DFT results

Q: What does optB88-vdW//r2SCAN+rVV10 give for the reaction [C3H7O]* + Ru(EtCp)2 → EtCp* + [C3H7O]Ru(EtCp) (Ru(EtCp)2 = bis(ethylcyclopentadienyl)ruthenium) at a full inhibitor layer of isopropanol (bound by iPrOH → C3H7O* + ½ H2; 3.4 per nm²), less one molecule per cell, on bare Cu(111) (1.48 nm² cell) (remark: not checked against measurements)?
A: The net reaction energy with reactants and products at infinite separation is 2.02 eV.

Q: What does transition-state theory on r2SCAN+rVV10 give for the reaction C4H7O2* + H2 → nPrCOOH + H* at a full inhibitor layer of butanoic acid (bound by nPrCOOH + OH* → C4H7O2* + H2O; 3.4 per nm²) on a-SiO2 with a surface OH coverage of 4.1 per nm² (1.45 nm² cell, gas at 10 Pa) (remark: this method missed its lab check on layers' densities and losses; a lower path may exist; one patch of a glass that a learned potential made; the loss may only thin the layer; the saddle covers only part of the step; the slab has a lower form)?
A: The log10 of net reaction events per site per second at 150 °C, disregarding competing reactions is -15.5, the log10 of net reaction events per site per second at 250 °C, disregarding competing reactions is -12.1, the log10 of net reaction events per site per second at 350 °C, disregarding competing reactions is -9.9 and the log10 of net reaction events per site per second at 450 °C, disregarding competing reactions is -8.2.

Q: What does HSE06-D3(BJ)//r2SCAN+rVV10 give for the reaction MoCl5 → MoCl4* + Cl* at a full inhibitor layer of aniline (bound by aniline + OH* → C6H6N* + H2O; 4.9 per nm²), less one molecule per cell, on hydroxylated wz-ZnO(0001) slab with a bridging OH surface density of 5.6 nm⁻² (1.44 nm² cell) (remark: not checked against measurements; in the adsorbed product the ligand only bridges to the surface; its electronic state is in doubt; other bonds change too; the inhibitors move aside, over an unknown barrier; the polar slab has an unscreened field)?
A: The energy of the adsorbed products relative to the separated reactants is -1.69 eV.

Task: estimate the r2SCAN+rVV10 result for MoCl5 adsorbed on a full inhibitor layer of CF3C2H4SH (bound by CF3C2H4SH → C3H4SF3* + ½ H2; 5.6 per nm²), less one molecule per cell, on TiN(100) (clean surface) (1.78 nm² cell) (remark: not checked against measurements; its electronic state is in doubt).
Answer: molecular ΔE_ads (negative for binding) -0.59 eV

Task: estimate the transition-state theory on rev-vdW-DF2//r2SCAN+rVV10 result for the reaction [C6H17N2Si]* + Ru(PhEt)(Et-chd) → [C6H17N2Si]Ru(PhEt)* + Et-chd (Ru(PhEt)(Et-chd) = (1-ethyl-1,4-cyclohexadiene)(ethylbenzene)ruthenium) at a full inhibitor layer of bis(dimethylamino)dimethylsilane (bound by SiMe2(NMe2)2 → SiC6H17N2* + ½ H2; 1.9 per nm²) on clean Ru(0001) surface (1.57 nm² cell, gas at 10 Pa) (remark: not checked against measurements; the separated products may be too high; with estimated vibrations).
Answer: log10 of the first-order rate constant for desorption of the gaseous product in s⁻¹ at 250 °C 10.0

Task: estimate the ωB97M-V//r2SCAN+rVV10 result for H2 adsorbed on O-MoH(C5H5)2*-modified a-Ta2O5 (4.7 OH per square nanometre), the chemisorbed product of O-H* + MoCp2H2 → O-MoH(C5H5)2* + H2 (1.27 nm² cell) (remark: not checked against measurements; one patch of a glass that a learned potential made; the precursor's own reaction is doubtful; the slab has a lower form).
Answer: molecular ΔE_ads (negative for binding) -0.10 eV

Q: What does r2SCAN+rVV10 give for the reaction HfCl4 → HfCl3* + Cl* at a full inhibitor layer of pinacolborane (bound by HBpin + H* → BC6H12O2* + H2; 3.3 per nm²) on amorphous HfO2 with 6.7 OH per nm² (1.19 nm² cell) (remark: not checked against measurements; one patch of a glass that a learned potential made; the top may be a constrained point on the way into the layer)?
A: The energy of the transition state with respect to the separated reactants is 2.77 eV and the TS energy on the inhibited surface relative to that on the uninhibited surface, each at its best site is 5.04 eV.

Q: What does transition-state theory on optB88-vdW//r2SCAN+rVV10 give for dicarbonyl(cyclopentadienyl)cobalt adsorbed on a full inhibitor layer of aniline (bound by aniline → C6H6N* + ½ H2; 2.0 per nm²), less one molecule per cell, on clean Co(0001) surface (1.47 nm² cell, gas at 10 Pa) (remark: not checked against measurements; with estimated vibrations)?
A: The log10 of the equilibrium site occupancy (fraction of sites) by the intact molecule at 250 °C, neglecting reactions is 0.0.

Q: What does r2SCAN+rVV10 give for the reaction [C6H6N]* + MoCp2H2 → H* + [C6H6N]MoH(C5H5)2* (MoCp2H2 = bis(cyclopentadienyl)dihydridomolybdenum) at a full inhibitor layer of aniline (bound by aniline → C6H6N* + ½ H2; 2.7 per nm²) on bare W(110) (1.48 nm² cell) (remark: not checked against measurements)?
A: The energy of the adsorbed products relative to the separated reactants is -0.45 eV.

Q: What does r2SCAN+rVV10 give for the reaction [C5H14NSi]* + Si(OH)(OtBu)3 → OH* + [C5H14NSi]Si(OtBu)3* (Si(OH)(OtBu)3 = tris(tert-butoxy)(hydroxy)silane) at a full inhibitor layer of (dimethylamino)trimethylsilane (bound by SiMe3(NMe2) → SiC5H14N* + ½ H2; 2.0 per nm²) on bare Mo(110) (1.54 nm² cell) (remark: not checked against measurements; from a constrained structure, not a true saddle)?
A: The energy of the transition state with respect to the separated reactants is 3.07 eV and the transition-state energy relative to the adsorbed state is 3.82 eV.

Task: estimate the transition-state theory on r2SCAN+rVV10 result for MoF6 adsorbed on hydroxylated rutile-type SnO2(110) with 4.7 μ1-OH and 4.7 μ2-OH per nm² (1.29 nm² cell, gas at 10 Pa) (remark: not checked against measurements; includes a surface proton's move; sensitive to the slab's thickness).
Answer: log10 of the equilibrium site occupancy (fraction of sites) by the intact molecule at 250 °C, neglecting reactions -1.5

Q: What does transition-state theory on rev-vdW-DF2//r2SCAN+rVV10 give for the reaction acetone → acetone* (bound by its C and its O, with one of the surface's OH pulled off it and onto the C in the product's settled form) on a-Al2O3 with a surface OH coverage of 7.2 per nm² (1.11 nm² cell, gas at 10 Pa) (remark: this method missed its lab check on sticking probabilities; a lower path may exist; one patch of a glass that a learned potential made; the slab has a lower form)?
A: The common logarithm of the rate coefficient for the reverse process (per second) at 250 °C is 6.6.